Gd-doped polar orthorhombic Hf₀.₅Zr₀.₅O₂ (Pca2₁) with Gd on 12.5% of cation sites and charge-compensating vacancies on 3.12% of O sites, in-plane cell vectors of the polar phase's (001) plane scaled by -2% biaxial strain, own orientation of lowest energy, one special quasi-random Hf₁₄Zr₁₄Gd₄O₆₂ cell / r2SCAN+rVV10 / average AIM (Bader) charge of Gd: 2.20 e / average AIM (Bader) charge of Hf: 2.72 e / average AIM (Bader) charge of Zr: 2.68 e / average AIM (Bader) charge of O: -1.36 e
Gd-doped polar orthorhombic HfO₂ (Pca2₁) with Gd on 6.25% of cation sites and charge-compensating vacancies on 1.56% of O sites, in-plane cell vectors of the polar phase's (111) plane scaled by -3% biaxial strain, own orientation of lowest energy, one special quasi-random Hf₃₀Gd₂O₆₃ cell / r2SCAN+rVV10 / average AIM (Bader) charge of Gd: 2.20 e / average AIM (Bader) charge of Hf: 2.72 e / average AIM (Bader) charge of O: -1.36 e
Gd-doped polar orthorhombic HfO₂ (Pca2₁) with Gd on 12.5% of cation sites and charge-compensating vacancies on 3.12% of O sites, in-plane cell vectors of the polar phase's (001) plane scaled by -2% biaxial strain, own orientation of lowest energy, one special quasi-random Hf₂₈Gd₄O₆₂ cell / r2SCAN+rVV10 / average AIM (Bader) charge of Gd: 2.20 e / average AIM (Bader) charge of Hf: 2.72 e / average AIM (Bader) charge of O: -1.37 e